* Au3Cu (I4/mmm): DFT-r2SCAN (remark: doubtful) density of states within about 0.2 eV of the Fermi energy 0.242 states/eV per atom
* Ga5Al2As7 (Imm2), neutral As-on-Ga antisite (site 3 of 3), 28-atom cell: GW (G₀W₀@PBEsol) calculated largest eigenvalue gap in the neighborhood of the Fermi level 0.607 eV, calculated energy separation between the highest filled and lowest empty states 0.607 eV
* SnGe6 (R-3m), neutral Ge vacancy (site 1 of 6), 42-atom cell: DFT-r2SCAN density of states within about 0.4 eV of the Fermi energy 0.150 states/eV per atom
* Ag6SiSO8 (I4_1/amd), Ag-site Ru (Ru_Ag) (4-fold site), substitution level 1/12: TM (remark: doubtful: the moment doesn't fit the electron count, so bands are partly filled on this k-mesh) net spin magnetic moment per cell 2.572 μB, maximum local spin moment 2.129 μB
* Cs2LiYI6 (Fm-3m), neutral Y vacancy (V_Y), 40-atom supercell: DSH calculated largest eigenvalue gap in the neighborhood of the Fermi level 4.033 eV
* CoAg2Cu (Pmm2): DFT-PBEsol density of states within about 0.4 eV of the Fermi energy 0.884 states/eV per atom, DOS spin polarization near E_F -65.01 %, maximum local spin moment 1.678 μB
* MnCo4Ni4, slab cut parallel to the (100) plane, thickness: approx. 11 Å, indexing: ordered cell, substitution: Fe for outermost Ni: vdW-DF2 magnetic moment per atom 1.52 μB/atom
* Ba3CaAu (R-3m), Na substituting for Ca, 1 in 7: HISS density of states within about 0.4 eV of the Fermi energy 1.022 states/eV per atom
* ZrMo3S7Te (P3m1): GFN1-xTB (tight binding) (remark: doubtful: it relaxed to a cell whose proportions differ from the given one's by over 8%) density of states within about 0.4 eV of the Fermi energy 0.100 states/eV per atom
* Be2CdSe3 (Cc): WC calculated E_g 2.20 eV
* CaTcF6 (Fm-3m), neutral Ca vacancy (V_Ca), 32-atom supercell: mBEEF (remark: doubtful: the average over energy may be far from the value at the Fermi level itself, and can even change the other way) density of states within about 0.4 eV of the Fermi energy 0.984 states/eV per atom
* Ge4SSe2Te (Pm), 2D slab, 1 ML: GW (G₀W₀@r²SCAN) calculated E_g 2.34 eV
* Mg4SeTe3 (R3m), Se-site Br (Br_Se), substitution level 1/4: mBEEF (remark: doubtful: the moment doesn't fit the electron count, so bands are partly filled on this k-mesh) net spin magnetic moment per cell 0.767 μB, maximum local spin moment 0.030 μB
* CdHgZn3Te5 (R3m): DFT-PBEsol (remark: without LO-TO splitting) ω_max(Γ) 190 1/cm
* Mg3Nb6O11 (P-3m1), Mg-site Ga (Ga_Mg) (4-fold site), substitution level 1/6: r²SCAN+rVV10 calculated largest eigenvalue gap in the neighborhood of the Fermi level 0.327 eV, calculated energy separation between the highest filled and lowest empty states 0.000 eV
* BaPtPdAl2 (Cmme), Rb substituting for Ba, 1 in 6: DFT-HSE06 density of states within about 0.4 eV of the Fermi energy 0.463 states/eV per atom
* SrCaPd2P2 (Pmm2): DFT-r2SCAN (remark: doubtful: the cell and its end members may not have kept one structure) mixing energy relative to CaPdP and SrPdP in the Pmc21 structure 13.58 meV atom⁻¹
* SrYPb6 (Fm-3m): DFT-PBEsol v_t (polycrystal) 1.295 km/s, elastic-constant Debye temperature T_D 141.3 K
* (110) PtNi4Cu4 surface (I4/mmm), 10.7 Å thick: DFT-HSE06 (remark: doubtful: it includes the strain energy of another functional's geometry) surface energy σ 1.82 J/m²
* InGaAl2N4 (I-42m), neutral In vacancy (V_In), 40-atom supercell: DFT (LDA) net spin magnetic moment per cell 3 μB, maximum local spin moment 0.668 μB
* OsBiSe (P21/c), (010) surface, 9.6 Å film: WC (remark: doubtful: it includes the strain energy of another functional's geometry) surface energy σ 1.08 J/m²
* Hf3ZrO (P1), O-site N (N_O) (next to 5 Hf and 1 Zr), substitution level 1/6: MACE-MPA-0 (machine-learned potential) substitution energy 1.94 eV
* (100) Rh3Ga surface (Pmmn), 8.7 Å thick: DFT (LDA) E_vac − E_F 5.18 eV
* ScZr9In2 (P4/mmm): DFT-r2SCAN density of states within about 0.4 eV of the Fermi energy 1.042 states/eV per atom